compound & space group & method & absorption cross section per particle volume (C$_{abs}$/V) for a small sphere immersed in water, 400 to 700 nm [μm²/μm³] & absorption cross section per particle volume (C$_{abs}$/V) for a small sphere immersed in water, 700 to 1350 nm [μm²/μm³] \\
\hline
orthorhombic CaIrGe$_2$ & Immm & r²SCAN & 20 & 7.8 \\
orthorhombic Nb$_2$Ru$_5$Si & Pbam & r²SCAN & 6.0 & 3.4 \\